Computed values

non-crystalline In–Ga–Zn oxide with [In]:[Ga]:[Zn] = 4:1:1, O atom (of a hydroxyl; neighbours In at 2.20 Å (which has 6 O), In at 2.21 Å (6 O), In at 2.38 Å (5 O); H at 0.967 Å; 0.97 Å from the defect) at interstitial H (charge +1; as a hydroxyl; nearest metals In at 2.6 Å, In at 2.7 Å, In at 2.7 Å, In at 3.0 Å and In at 3.1 Å), 1 eV broadening, energy scale calibrated to ZnO's measured peak
functional: LAK with a full core hole on r2SCAN geometries
remark: not checked against measurements; a learned potential made the glass
X-ray absorption cross-section σ at O K-edge peak 1 of 3: 1.21 Mb
absolute height of the 2nd of 3 peaks in the oxygen K-edge absorption spectrum: 0.86 Mb
O K-edge absorption cross section at the 3rd of 3 peaks: 0.72 Mb

substitutional Ru on the Ni sublattice at the Σ5 (210)/[001] STGB in fluorite NiSi$_{2}$, substituting for Ni on the boundary plane, one solute atom per 1.30 nm²
functional: r2SCAN meta-GGA
remark: not checked against measurements
impurity segregation energy with respect to a substitutional lattice site in bulk NiSi$_{2}$ (negative if bound): -0.13 eV

low-cristobalite SiO$_{2}$(101) (single-silanol coverage: 4.9 nm⁻²), band of the C-C stretch of CH2 bonded to two C (mixed with the bend of CH bonded to two C and Ir; 2 modes per cell) at the reacting site after the step O-H* + Ir(MeCp)(chd) → O-Ir(chd)* + MeCpH (chd = 1,3-cyclohexadiene), 1.6 nm² cell
functional: GGA-PBEsol
remark: such values missed their lab check in r2SCAN+rVV10; the product may have lower forms
intensity-weighted band center in the harmonic approximation: 862 cm⁻¹

HCOOH* → COOH* + H* on Ru(0001) with 1.9 chd per nm², 1.59 nm² cell, chd: 1,3-cyclohexadiene
functional: rev-vdW-DF2
remark: this method missed its lab check on clean surfaces' barriers; the clean surface's cell may differ in width
TS energy shift, covered minus clean surface, gas-referenced: 0.10 eV

Pt$_{2}$Al$_{3}$ (P$\bar{3}$m1), suspended (10$\bar{1}$0)-oriented film, 0.44 nm in thickness,, 4 atomic layers, both faces Al-terminated, 300 K, current along [0001]
functional: RPBE on rescaled r2SCAN geometries
remark: not checked against measurements
ballistic electrical conductance per unit transverse length: 0.793 G₀/nm
specific ballistic conductance G$_{b}$/A: 0.139 ×10¹⁵ S/m²
bulk-normalized ballistic conductance per area: 0.430
conductivity relative to bulk at the same constant relaxation time: 0.203

rutile TiO$_{2}$ (P4$_{2}$/mnm), gallium–hydrogen complex (Ga$_\text{Ti}$–H$_\text{i}$), charge -1, spin 1/2, about C1 symmetry, nucleus: O with 3 Ti at 1.86 to 2.04 Å, 2.04 Å from the atom with the most spin
functional: r2SCAN on HSE06 geometries
∫(ρ↑ − ρ↓) dV over the atom's Voronoi cell: 0.010 electrons

m-HfO$_{2}$, nitrogen–tantalum complex (N$_\text{O}$–Ta$_\text{Hf}$), on the O site with 4 Hf neighbours at a mean 2.20 Å, net spin 1 μB at charge -1 and 2 μB at charge -2
functional: HSE06 hybrid DFT
remark: the pair isn't bound at some charges; the host also self-traps holes; such energies were too low in their lab check
vertical emission energy for radiative hole capture at charge state -2: 4.77 eV

a-InGaO (In:Ga = 1:2), O atom (bonded to 1 In and 2 Ga; 3.60 Å from the defect) at an O vacancy holding one H (charge -1; as H on metal; the missing O was bonded to 1 In and 2 Ga; nearest metals Ga at 1.5 Å, In at 1.6 Å, Ga at 2.3 Å, Ga at 3.3 Å and In at 3.4 Å)
functional: LAK on r2SCAN geometries
remark: such values missed their lab check; a learned potential made the glass; metals trap two of the electrons, and in HSE06 such forms are almost never as stable as charge +1
electric quadrupole coupling constant C_Q of the O-17 nucleus: 5.12 MHz

(111)-oriented silicon in which every top surface atom carries one H atom, etch step (*Si)SiI3 + I2(g) → *SiI + SiI4(g) (I2 breaking the last Si-Si back bond; once the site has reacted with 2 HI), 1.15 nm² cell
functional: rev-vdW-DF2//r2SCAN+rVV10
remark: r2SCAN+rVV10 missed its lab check on barriers; a higher saddle may lie on the way; a lower path may exist; other bonds change too; the etchant has already bound at the start; the saddle may be that of another motion
activation barrier from an intermediate: 1.40 eV
E$_{TS}$ (relative to separated reactants): 0.44 eV

cubic Y$_{2}$O$_{3}$ (Ia$\bar{3}$), copper atom occupying an yttrium lattice site (Cu$_\text{Y}$), on the Y site with 6 O neighbours at a mean 2.28 Å, net spin 2 μB at charge 0 and 1 μB at charge -1, in a metastable form at charge -1
functional: HISS
remark: the carrier changes its orbital on the way; the host also self-traps holes; such barriers missed their lab check, and real ones can be far lower
classical thermal barrier for hole capture from the 1D configuration-coordinate model, starting charge state -1: 0.11 eV
non-radiative hole-capture barrier by Marcus theory, starting from charge state -1: 0.05 eV

Si$_{2}$N$_{2}$O (Cmc2$_{1}$), aluminum–hydrogen complex (Al$_\text{Si}$–H$_\text{i}$), in its lowest form at each charge
functional: HSEsol
remark: the pair may not be bound; not checked against measurements
relaxation volume for q = -2, E$_{F}$ at the VBM: 12.3 Å3
charge-state -2 relaxation volume, Fermi level pinned to the conduction band edge: -6.6 Å3
rate of change of the formation energy with equibiaxial tensile strain in (001), charge -2, Fermi level at the top of the valence band: -152 meV/%
first derivative of the defect formation energy with respect to tensile strain, [100] uniaxial stress, q = -2, Fermi level pinned at the top of the valence band: -103 meV/%

first transition state in the aqueous cleavage of the Si-O bond of Si(OH)3-OTi(OH)3 (a cluster model of a silicate of Ti) by water (helped by H3PO4), 3 further explicit waters, etchant at 1 mol/L, associative path; at this point: Si-O forms and 2 H transfers
functional: B3LYP-D4/C-PCM
distance between the central Si and the leaving O: 1.676 Å
unsigned wavenumber of the imaginary mode: 213 cm⁻¹
length of the forming Si–O bond: 1.772 Å
forming bond–leaving group bond angle: 89 degrees

wurtzite Al0.75Sc0.25N with Be on 2.08% of the cation sites and O on 2.08% of the anion sites, stress-free, one quasi-random Al35Sc12BeN47O cell, uniform polarization reversal through the layered hexagonal structure
functional: r2SCAN+rVV10
remark: this method missed its lab check; real films switch at far lower fields
intrinsic coercive field for forward switching, from the steepest slope of the energy path: 17.3 MV/cm
E$_{c}$ (intrinsic, max. path slope, backward): 16.8 MV/cm

the reaction Mo(PhEt)2* → Mo(PhEt)* + PhEt* on Mo(110) precovered with 4.6 NH per nm², 1.75 nm² cell, PhEt: ethylbenzene
functional: RPBE//rev-vdW-DF2
remark: the path may rise further; any barrier to entering the layer is left out; only an estimate, as no saddle converged
E$_{TS}$ relative to the gas-phase reactant: 2.48 eV

zirconium on the silicon site near the interface of o-Hf$_{0.5}$Zr$_{0.5}$O$_{2}$(100) on a-SiO$_{2}$, 2.0 Å into the amorphous SiO2 from interface 1, at a site bonded to 4 O
functional: HSE06 hybrid DFT
remark: one site in one model; shallow levels aren't counted
stable charge across the gap of orthorhombic Hf0.5Zr0.5O2: 0.00 e

CH$_{3}$CH$_{2}$CHCH$_{2}$ adsorbed on the Ir (100) facet
functional: optB88-vdW//rev-vdW-DF2
remark: the same calculation in rev-vdW-DF2 missed its lab check on binding energies
harmonic free energy of adsorption at 10 Pa and 200 °C: -0.44 eV
harmonic free energy of adsorption at 10 Pa and 300 °C: -0.16 eV
harmonic free energy of adsorption at 10 Pa and 400 °C: 0.11 eV

gaseous InCl(PH3), name: chloro(phosphine)indium
functional: G0W0@ωB97X-D3(BJ)//ωB97X-D3(BJ)
remark: not checked against measurements
IE of occupied level 8, numbered from the top with degenerate levels merged: 23.1 eV
IE of occupied level 9, numbered from the top with degenerate levels merged: 24.2 eV
IE of occupied level 10, numbered from the top with degenerate levels merged: 24.5 eV

SiH2Cl2 adsorbed on Si-terminated PtSi(011) (axes b < a < c) precovered with 5.1 F per nm², 1.58 nm² cell
functional: RPBE//rev-vdW-DF2
remark: the same calculation in rev-vdW-DF2 missed its lab check on clean surfaces
adsorption energy (negative values indicate binding): 0.27 eV
E$_{ads}$ − E$_{ads}$(clean surface), positive if weaker: 0.05 eV

a-GaZnO (Ga:Zn = 1:1), O atom (bonded to 3 Ga at 1.83 to 2.03 Å), defect-free, quenched sample 3
functional: LAK on r2SCAN geometries
remark: such values missed their lab check; a learned potential made the glass
electric quadrupole coupling constant C_Q of the O-17 nucleus: 4.60 MHz

gaseous SiHFI, name: fluoroiodosilyl radical
functional: binary-encounter-Bethe (BEB) theory on G0W0 levels//ωB97X-D3(BJ)
remark: not checked against measurements
k$_{iz}$ (Maxwellian, T$_{e}$ = 2 eV): 4.1e-16 m³/s
k$_{iz}$ (Maxwellian, T$_{e}$ = 3 eV): 3e-15 m³/s
k$_{iz}$ (Maxwellian, T$_{e}$ = 5 eV): 1.7e-14 m³/s
k$_{iz}$ (Maxwellian, T$_{e}$ = 10 eV): 7.9e-14 m³/s

non-crystalline Ta$_{2}$O$_{5}$ carrying 4.7 OH per nm² of surface, surface O atom (bonded to 2 H and Ta; donating an H bond to Cl; 2.0 Å below the adsorbate-free surface's top heavy atom) beside the adsorbed product of the step O-H* + TaCl5 → O-TaCl4* + HCl, coverage 0.79 per nm²
functional: HSE06 ΔSCF on r2SCAN+rVV10 geometries
remark: its lab check passed, but had no case like this; one small patch, and a learned potential made the glass; the surface is metastable, as it has a lower form; the product may have lower forms
O 1s binding energy (referenced to the vacuum level of the adsorbate-free surface, calibrated to one measured line): 538.64 eV
O 1s binding energy shift relative to the substrate peak: 3.32 eV

otherwise clean germanium (001)-(2×1) surface, reaction AsH2* → AsH* + H* (decomposition of an adsorbed fragment; the group's H moves to a surface Ge atom that is bonded to its site, and its As atom bonds to a surface Ge atom that is bonded to its site) at neighbouring atoms of two dimers in one row (Ge-AsH2 and Ge-H), 2.56 nm² cell
functional: HSE06-D3(BJ)//r2SCAN+rVV10
remark: not checked against measurements
energy of reaction: -0.20 eV
ΔE$_{r}$ to the product at the lowest-energy site found: -0.65 eV

gaseous W(CO)4(NMe3), name: tetracarbonyl(trimethylamine)tungsten
functional: G0W0@ωB97X-D3(BJ)//ωB97X-D3(BJ)
remark: not checked against measurements
IE of occupied level 1, numbered from the top with degenerate levels merged: 7.2 eV
IE of occupied level 2, numbered from the top with degenerate levels merged: 7.5 eV
IE of occupied level 3, numbered from the top with degenerate levels merged: 11.4 eV
IE of occupied level 4, numbered from the top with degenerate levels merged: 13.1 eV
IE of occupied level 5, numbered from the top with degenerate levels merged: 13.6 eV
IE of occupied level 6, numbered from the top with degenerate levels merged: 14.0 eV

Rh in place of one Pd atom 2.3 Å below the Pd(111) surface
functional: RPBE on rescaled rev-vdW-DF2 geometries
remark: the same calculation in rev-vdW-DF2 missed its lab check on pure metals
energy to replace one palladium atom with rhodium using the elemental solids as reservoirs: 0.29 eV
segregation energy ΔE$_{seg}$ referenced to a like site 4.5 Å beneath the surface (negative values favour this site): 0.01 eV